Compound & Space group & Case & Method & Remark & Result \\
\hline
the gas-phase reaction Ru(EtCp)(dmpd) + H2O → Ru(dmpd)(OH) + EtCpH & - & dmpd: 2,4-dimethylpentadienyl & r²SCAN-D4//PBE0-D3(BJ) & not checked against measurements; the saddle lies below the separated products; the barrier from the reactants' complex may be much higher & enthalpy of activation at 298 K (one step, relative to separated reactants) 133.3 kJ mol⁻¹ \\
CHOH(ads) → CH(ads) + OH(ads) on Si-terminated t-WSi$_2$(112) & - & - & RPBE//rev-vdW-DF2 & the surface itself rearranges & intrinsic activation energy of the surface step, from the adsorbed reactant 0.66 eV \\
elementary step BHOH* + * → BOH* + H* on Mo(321) & - & - & r²SCAN+rVV10//rev-vdW-DF2 & not checked against measurements & reaction energy with each species adsorbed separately -0.36 eV \\
W–O bond-breaking step in the wet etching of WO$_3$ (modeled by the WO$_2$(OH)-OWO$_2$OH cluster) by aqueous HO$_2$⁻ with retention of the etchant's O–O bond & - & 3 additional explicit waters, etchant concentration 1 mol/L, via initial coordination of the entering group to the metal & ωB97M-V/SMD//B3LYP-D4 & this method missed its lab check; in ωB97M-V/SMD it lies below a neighboring minimum, so is no barrier from that side; includes the metal's uptake of water; the metal may hold too few waters; forms with a further bridge, which can be much lower, were left out & ΔG of TS2 vs. separated reactants (H transfer, 25 °C) -80.1 kJ mol⁻¹; G(TS3, W-O breaking) − ΣG(isolated reactants) at 25 °C -62.1 kJ mol⁻¹ \\
an isolated pair of neutral F atoms & - & lowest electronic state found, spin-unrestricted & scalar-relativistic CCSD(T) & less sure, as one determinant describes the pair poorly; unlike r2SCAN's & net unpaired electron count at an internuclear distance of 0.45 Å 2 \\
polar orthorhombic (Pca21) HfO2 with Ce on 12.5% of the cation sites, with the dopants filling adjacent cation planes in turn, normal to the polar phase's a axis & - & stress-free, Hf28Ce4O64 cell, single domain, axis 1 the long one and 3 along the polarization as counted from fluorite & r2SCAN & not checked against measurements & elastic constant C$_{44}$ 91 GPa; elastic constant C$_{55}$ 84 GPa; elastic constant C$_{66}$ 121 GPa \\
ruthenium aluminide (RuAl) & Pm-3m & Ru-on-Al antisite & PBEsol & - & m$_{loc}$(Ru defect), sign relative to the total moment of the cell 1.11 μB \\
amorphous HfO$_2$ surface with an OH density of 6.7 nm⁻² & - & reaction [C4H9S]* + MoO2Cl2 → Cl* + [C4H9S]MoO2Cl at a full inhibitor layer of butanethiol (bound by BuSH + OH* → C4H9S* + H2O; 3.3 per nm²), supercell area 1.19 nm², p$_{gas}$ = 10 Pa & transition-state theory on rev-vdW-DF2//r²SCAN+rVV10 & not checked against measurements; from a constrained structure, not a true saddle; in the adsorbed product the ligand only bridges to the surface; one patch of a glass that a learned potential made; the constraint may raise the top; the products lie above the transition state; with estimated vibrations & common logarithm of the rate coefficient for the reverse process (per second) at 400 °C 12.7 \\